Computed values

When Sc2GaAlO6 [R3] is calculated with DFT-PBEsol, the formation enthalpy is -3.04 eV atom⁻¹.
When Ga₂Al₂SnO₈ [C2/m] is calculated with vdW-DF2 (remark: doubtful: it includes the strain energy of another functional's geometry), the formation enthalpy is -2.30 eV atom⁻¹.
When PbCdSSe [Pmm2] is calculated with DFT-r2SCAN (remark: doubtful: it includes the strain energy of another functional's geometry), the formation enthalpy is -0.60 eV atom⁻¹.
We ran revPBE on PtCuAl3 [P-3m1] (remark: doubtful: it includes the strain energy of another functional's geometry) and found that its formation enthalpy is -0.59 eV atom⁻¹.
When Nb₂W₃ [I4/mmm] is calculated with PET-MAD-S 1.6 (machine-learned potential), the formation enthalpy is -0.02 eV atom⁻¹.
We ran MACE-MPA-0 (machine-learned potential) on ZrCrCu₆ [Pmm2] and found that its formation enthalpy is 0.05 eV atom⁻¹.
We ran PBE+D3(BJ) on SnSiC₂ [P6₃mc] and found that its formation enthalpy is 0.42 eV atom⁻¹.
We ran DFT-PBE on LaTaO₄ [P-4m2] (remark: doubtful: it includes the strain energy of another functional's geometry) and found that its formation enthalpy is -2.87 eV atom⁻¹.